| crystal | case | functional | remark | result |
|---|---|---|---|---|
| near-interfacial V_O center in the SiO₂ (amorphous)/β-Ga₂O₃(2̄01) stack | site in the amorphous SiO₂ film, 4.2 Å off interface 2, CN = 2 (Si) | HISS | one site in one model; the same calculation in HSE06 missed its lab check | transition level above valence band of β-Ga2O3 (+2/+1) 3.73 eV; transition level above valence band of β-Ga2O3 (+1/0) 4.27 eV |
| an O vacancy near the interface of amorphous Al2O3 on β-Ga2O3(-201) | 3.4 Å into the amorphous Al2O3 from interface 1, at a site bonded to 3 Al | HISS | one site in one model; a lower structure may be missing; the same calculation in HSE06 missed its lab check | transition level above valence band of β-Ga2O3 (+2/0) 4.85 eV |